[r2SCAN+rVV10] HgTe6 (space group No. 5): theoretical density = 6.87 g cm⁻³, energy above the lowest-energy combination of other phases = 7 meV per atom, cohesive energy (E_coh) = 2.27 eV per atom